r²SCAN run on La4NNi2 (C2/m) finished: ΔEf = -0.56 eV per atom
r²SCAN run on BBaF6Rb (P1) finished: mean atomic volume = 16.2 Å³ per atom
r²SCAN run on CdF6Pb (R-3) finished: mean atomic volume = 15.6 Å³ per atom
r²SCAN run on Ru3Si (P4/mmm) finished: λ_dip (reflectance) = 550 nm, reflectivity at the bottom of the spectral dip = 56 %
r²SCAN+rVV10 run on Sr8As5P (I-4) finished: mean atomic volume = 29.5 Å³ per atom
r²SCAN run on PdTi5Zn2 (I4/mmm) finished: ε1 at 633 nm = -3.1, optical dielectric constant (imaginary part, 633 nm) = 16
r²SCAN+rVV10 run on Ba2SSb2Sr2 (I4/mmm) finished: incompressibility = 36 GPa
r²SCAN+U run on CaO10Si4V (P4/ncc) finished: number of electrons in occupied 3d states per V atom = 3.4, VBM-referenced center of mass of the occupied V 3d partial DOS = -1.08 eV, number of electrons in occupied 3p states per Si atom = 0.9, VBM-referenced center of mass of the occupied Si 3p partial DOS = -7.77 eV, number of electrons in occupied 2p states per O atom = 5.1, VBM-referenced center of mass of the occupied O 2p partial DOS = -5.72 eV
r²SCAN run on MgN4Sc2Ta (P2/m) finished: EFG Vzz (Mg) = 0.13 ×10²¹ V/m², quadrupole asymmetry parameter for magnesium = 0.40, Mg quadrupolar coupling magnitude = 0.622 MHz, highest pure quadrupole resonance frequency of magnesium = 0.181 MHz, EFG Vzz (Ta) = -15.3 ×10²¹ V/m², quadrupole asymmetry parameter for tantalum = 0.21
r²SCAN run on Mg3YZn8 (P3m1) finished: yttrium 4d density of states at the Fermi energy per eV per yttrium atom = 1.06, zinc 3d density of states at the Fermi energy per eV per zinc atom = 0.009
r²SCAN+rVV10 run on BaLaPd2Sb2 (P-3m1) finished: DOS(EF) = 0.27 per eV per atom
r²SCAN+rVV10 run on Ba2In2Se5 (Pbca) finished: me* = 0.30 m0
r²SCAN run on CaO6Ta2 (P42/mnm) finished: energy above hull (E_hull) = 75 meV/atom, atomization energy per atom = 7.11 eV per atom, mass per unit volume = 7.31 g cm⁻³, formation energy with SOC = -3.212 eV per atom
r²SCAN+U run on CrReO4 (C2/m) finished: ħω_p = 0.47 eV, rms band velocity at the Fermi level = 1.11 ×10⁵ m/s, ρ0λ product = 258 ×10⁻¹⁶ Ω m², plasma frequency along the direction where it is lowest = 0.42 eV, ħω_p (max) = 0.54 eV, electrical resistivity times electron mean free path (ρ·λ) for transport along the best axis = 205 ×10⁻¹⁶ Ω m²
r²SCAN run on NiSiSr (P213) finished: ħω_p = 2.47 eV, rms band velocity at the Fermi level = 4.97 ×10⁵ m/s, ρ0λ product = 40.3 ×10⁻¹⁶ Ω m²
r²SCAN run on OZr2 (P-3m1) finished: O quadrupolar coupling magnitude = 0.940 MHz, highest pure quadrupole resonance frequency of oxygen = 0.282 MHz